Computed values

compound & symmetry & system & method & remark & result \\
\hline
t-Te & - & C$_\text{Te}$ center & HSE06 & - & distance from the C atom to its nearest neighbour, Te (charge 0) 2.01 Å; displacement of the C atom from the lattice site (charge 0) 1.28 Å; distance from the C atom to its nearest neighbour, Te (charge -1) 2.03 Å; displacement of the C atom from the lattice site (charge -1) 1.25 Å; distance from the C atom to its nearest neighbour, Te (charge -2) 2.02 Å; displacement of the C atom from the lattice site (charge -2) 1.14 Å \\
orthorhombic YCd$_{3}$ & Cmcm, No. 63 & crystal structure from r2SCAN, cell edges c, a, b in order of increasing length & GGA-PBEsol & - & ballistic conductance per area (across the (001) plane) 0.559 ×10¹⁵ S/m²; ballistic conductance per area (across the (100) plane) 0.415 ×10¹⁵ S/m²; ballistic conductance per area (across the (010) plane) 0.430 ×10¹⁵ S/m²; ballistic conductance per area (across the (110) plane) 0.420 ×10¹⁵ S/m²; ballistic conductance per area (across the (101) plane) 0.528 ×10¹⁵ S/m²; ballistic conductance per area (across the (011) plane) 0.549 ×10¹⁵ S/m² \\
a-Ta$_{2}$O$_{5}$ with an OH site density of 4.7 sites/nm² & - & reaction O-H* + Ru(tmm)(CO)3 → O-Ru(CO)3(tmm·H)* (Ru(tmm)(CO)3 = tricarbonyl(trimethylenemethane)ruthenium) at a full inhibitor layer of ethanol (bound by EtOH + OH* → C2H5O* + H2O; 4.7 per nm²), less one molecule per cell,, 1.27 nm² surface unit cell & r2SCAN+rVV10 & not checked against measurements; one patch of a glass that a learned potential made; the slab has a lower form & transition-state energy (relative to the separated reactants) 0.59 eV; activation barrier (from the adsorbed state) 1.24 eV; shift of the transition-state energy by the inhibitor (inhibited less uninhibited surface, each at its best site) 0.33 eV; reaction energy (from the separated reactants to the adsorbed products) -0.85 eV \\
cubic CoAl & Pm-3m, No. 221 & unsupported 1.22-nm-thick nanosheet with (111) faces, made, conduction along [10-1] at 300 K, 15 layers of atoms, each face ending in aluminum & r2SCAN on rescaled PBEsol geometries & not checked against measurements & ballistic conductance per width 8.65 G₀/nm; ballistic conductance per cross-sectional area 0.549 ×10¹⁵ S/m²; ratio to the bulk's ballistic conductance per area 1.45; ratio to the bulk's conductivity (at the same constant relaxation time) 1.07 \\
amorphous-phase TiSi$_{2}$O$_{6}$ & - & reaction Ti-O + H2O → Ti-OH + H-O of one molecule with one Ti-O bond, one representative site: d(Ti–O) = 1.8 Å, ∠Ti–O–Si = 123°, attacked Ti neighbors 5 O, leaving O neighbors 1 Si + 1 Ti & r2SCAN+rVV10 & this method missed its lab check on reaction energies; a learned potential made the glass; other bonds change too; the search is unsure in glasses with a metal; the attacked bond doesn't fully break & free energy of reaction (each gas at 1 bar, 25 °C) 0.42 eV; free energy of reaction (each gas at 1 bar, 400 °C) 1.06 eV; free energy of reaction (each gas at 1 bar, 900 °C) 1.88 eV \\
O vacancy filled by one H in amorphous In-Ga-Zn oxide, In:Ga:Zn atomic ratio 1:3:2 & - & site mean, E$_{F}$ set to the CBM, μ values = ½E(O$_{2}$) and ½E(H$_{2}$) & DD-PBE0 & a learned potential made the glass; not checked against measurements; some of its traps are shallow in r2SCAN, and may ionise in a larger cell & formation energy (charge -1) 4.09 eV \\
bare Si(100) slab with p(2×2) dimer buckling & - & surface Si atom (bonded to 3 Si, and to N of the adsorbate; 0.4 Å below the adsorbate-free surface's top heavy atom; one of 3 alike) beside reacted Sn(NMe2)4 (split into C6H18N3Sn (on Si) and C2H6N (on Si)), 0.85 nm⁻² coverage & PBEsol ΔSCF on r2SCAN+rVV10 geometries & its lab check passed, but had no case like this; other products may be lower & core-level Si 2p3/2 binding energy (from the vacuum level of the adsorbate-free surface, calibrated to one measured line) 104.90 eV; core-level Si 2p3/2 binding-energy shift (relative to the substrate's own line) 0.56 eV \\
lutetium–platinum neutral-atom pair in isolation & - & lowest state found, E(AB) − E(A) − E(B) & scalar-relativistic MP2 & not checked against measurements; lacks spin-orbit coupling, which matters here; far from CCSD(T), as second order isn't enough & interaction energy (1.6 Å apart) 8.757 eV; interaction energy (1.8 Å apart) -1.367 eV \\
bare TiN(100) & - & reaction [C4H7O]* + HfCl4 → Cl* + [C4H7O]HfCl3* at a full inhibitor layer of butanal (bound by butanal → C4H7O* + ½ H2; 5.6 per nm²), 1.78 nm² cell & r2SCAN+rVV10 & not checked against measurements; from a constrained structure, not a true saddle & transition-state energy (relative to the separated reactants) 0.65 eV; activation barrier (from the adsorbed state) 1.05 eV \\
aqueous cleavage of the Ge-Ge bond of Ge(OGeH3)3-GeH3 (a cluster model of germanium under its native oxide) by OH⁻ & - & associative pathway, 3 additional explicit waters, etchant concentration 1 mol/L & ωB97M-V/SMD//B3LYP-D4 & this method missed its lab check; ωB97M-V's barriers for Ge and SiGe are far above those from measured etch rates & Gibbs energy barrier at 25 °C (largest rise from the reactants or any minimum reached first) 75.0 kJ/mol; log10 of the Eyring rate per bond in s⁻¹ (25 °C, 1 mol/L of etchant) -0.3; log10 of the second-order Eyring rate constant per bond in L mol⁻¹ s⁻¹ (25 °C, dilute limit) -0.3 \\
a-InGaZnO$_{4}$ (cooling rate 3 K/ps) & - & O atom (of a hydroxyl; neighbours Zn at 2.13 Å (which has 5 O), In at 2.21 Å (5 O), In at 2.49 Å (6 O); H at 0.970 Å; 0.97 Å from the defect) at interstitial H (charge +1; as a hydroxyl; nearest metals Zn at 2.4 Å, Zn at 2.5 Å, In at 2.6 Å, In at 2.8 Å and Ga at 3.3 Å), 1 eV smearing, energy calibration from the experimental ZnO peak position & r2SCAN with a full core hole & such values missed their lab check; a learned potential made the glass & onset of the O K-edge absorption (where the cross-section reaches 0.25 Mb) 533.02 eV; centroid of the O K-edge absorption (over 528 to 548 eV) 539.09 eV; peak energy of the O K-edge absorption (1st of 2 peaks) 535.4 eV; peak energy of the O K-edge absorption (2nd of 2 peaks) 538.7 eV \\
cubic AlSb & F-43m, No. 216 & glide on (111) with slip vector 1/6[11-2], glide set, 3% normal extension of the slip plane, enthalpy-type fault energy at the fixed normal stress this strain produces & LDA on r2SCAN geometries & not checked against measurements & unstable stacking fault energy (relaxed only along the normal) 1035 mJ/m²; fault energy after the whole slip (relaxed only along the normal) 20.8 mJ/m² \\
Ir(111) + 3.9 Cl nm⁻² (terrace) & - & etch step *IrCl3 + *Cl → IrCl4(g) (the Ir is an adatom, and takes Cl from the terrace), surface unit cell of 1.02 nm² & RPBE//r2SCAN+rVV10 & not checked against measurements & reaction energy (to the adsorbed products, before desorption) 0.44 eV; reaction energy (to the adsorbed product in its lowest form found) 0.18 eV \\
gaseous Mo(OH)⁻ & - & quintet, anion of: hydroxomolybdenum & PBE0-D3(BJ)//ωB97X-D3(BJ) & - & electronic energy of the septet relative to the quintet 0.11 eV \\
reaction WF$_{3}$Cl(g) + e⁻ → WF$_{3}$⁺(g) + Cl(g) + 2e⁻ & - & - & PBE0-D3(BJ)//ωB97X-D3(BJ) & not checked against measurements; a ground state's spin is unsure & thermochemical threshold energy at 0 K 12.23 eV \\
fragmentation pathway [GaCl$_{2}$I]⁺ → GaClI + [Cl]⁺ (gas phase) & - & - & ωB97M-V//ωB97X-D3(BJ) & not checked against measurements & dissociation energy at 0 K 7.21 eV \\
HfO$_{2}$ in the tetragonal P42/nmc structure with Dy replacing 6.25% of the cations, charge-balanced by vacancies on 1.56% of the O sites & - & unstressed, disorder represented by a single Hf$_{30}$Dy$_{2}$O$_{63}$ quasirandom cell & r2SCAN+rVV10 & this method missed its lab check; linear only in small fields & mean static permittivity (at fixed strain) 60.0; lowest principal static permittivity (at fixed strain) 20.1; middle principal static permittivity (at fixed strain) 72.8; highest principal static permittivity (at fixed strain) 86.9 \\
vacant O site near the boundary between non-crystalline Al$_{2}$O$_{3}$ and non-crystalline InGaZn$_{4}$O$_{7}$ & - & 0.2 Å into the amorphous InGaZn4O7 from interface 2, total charge +1, reaction: H in the O vacancy → the vacancy + H on a nearby anion & HSE06 + transition-state theory with a kT/h prefactor & one path at one site in one model; may include a change elsewhere in the stack; not checked against measurements & log10 of the zero-point-corrected forward rate per second (at 125 °C) -6.3; log10 of the zero-point-corrected forward rate per second (at 400 °C) 1.8 \\
Si₂Ge≡Si• defect at a HfO$_{2}$/SiO$_{2}$ dielectric on Si$_{0.75}$Ge$_{0.25}$(001) pseudomorphic to Si & - & 0.4 Å into the Si0.75Ge0.25 from interface 1, the upper (001) face of Si0.75Ge0.25 against SiO2, total charge 0, reaction: among the atoms of Si• + HF, a step that breaks Ge-Si, Hf-F and O-H and forms Si-F and Si-H & HSE06 & one path at one site in one model; a more direct path may be much lower; not checked against measurements & energy of the transition state relative to the neutral dangling bond alone and HF in the gas 1.23 eV \\
an isolated pair of neutral Sb and Pt atoms & - & lowest electronic state found, relative to the separate atoms & scalar-relativistic MP2 & not checked against measurements; lacks spin-orbit coupling, which matters here & interaction energy (2 Å apart) -1.664 eV; interaction energy (2.2 Å apart) -3.346 eV \\
cubic TaC & Fm-3m, No. 225 & V_C–B complex, B coordinated by 6 Ta & RPBE on rescaled r2SCAN geometries & not checked against measurements & binding energy of interstitial B to the vacancy (positive if they attract, without zero-point energy) 4.18 eV; binding energy of interstitial B to the vacancy (positive if they attract, with zero-point energy from r2SCAN) 4.18 eV \\
amorphous 2:1:2 indium-gallium-zinc oxide & - & In atom (bonded to 5 O and 1 H; to 5 O without the defect; 2.11 Å from the defect) at an O vacancy holding one H (charge -1; as H on metal; the missing O was bonded to 3 In and 1 Ga; nearest metals Ga at 1.6 Å, In at 2.2 Å, In at 2.4 Å, In at 2.5 Å and Ga at 3.4 Å) & LAK on r2SCAN geometries & such values missed their lab check, which had only other elements; a learned potential made the glass; it may ionize in a larger cell; metals trap two of the electrons, and in HSE06 such forms are almost never as stable as charge +1; includes a lasting rearrangement of the glass & quadrupole coupling C_Q of ¹¹⁵In -232 MHz \\
transition state of the gas-phase ligand exchange Mo(CH2CHCH2)Cp(CO)2 + BH3 → MoHCp(CO)2 + BH2CH2CHCH2 & - & step 1 of 2 on the singlet surface & ωB97X-D3(BJ) & - & Mo-C distance (bond that the reaction breaks) 2.23 Å; Mo-C Mayer bond order (bond that the reaction breaks) 1.52; B-H distance (bond that the reaction breaks) 1.21 Å; B-H Mayer bond order (bond that the reaction breaks) 0.84; Mo-H distance (bond that the reaction forms) 2.59 Å; Mo-H Mayer bond order (bond that the reaction forms) 0.12 \\
SiH$_{2}$Cl(ads) on Mo$_{3}$Si(110) with Si termination & - & - & optB88-vdW//rev-vdW-DF2 & the same calculation in rev-vdW-DF2 missed its lab check & formation energy (against SiH4(g), HCl(g) and H2(g)) -1.93 eV \\